First-principles data

crystal, space group, system, expt., theory, result
BeS, "R3m, #160", -, BeS (F-43m): band gap 5.5 eV, HSE06, calculated band gap 2.92 eV
As3In5Te2, "P3m1, #156", -, -, r²SCAN+rVV10, shear modulus μ 18 GPa; tensile modulus 48 GPa
Ti2V9Se16, P-1, (010) surface, -, PBEsol, E_vac − EF 4.99 eV
I4MgSn, "P-3m1, #164", vacancy: Sn, -, "r²SCAN, with the LDA for the positron, unrelaxed", positron lifetime at the Sn vacancy 310 ps